| Compound | Case | Functional | Remark | Relative energy E_rel (bulk P42/mnm rutile = 0) [meV per cation] |
|---|---|---|---|---|
| free-standing TiO2 in the rutile structure (P42/mnm, (101) slab, thickness = 5 cation layers) | clean slab | HSE06 on r²SCAN+rVV10 geometries | not checked against measurements; these methods wrongly put other TiO2 phases below rutile | 365.0 |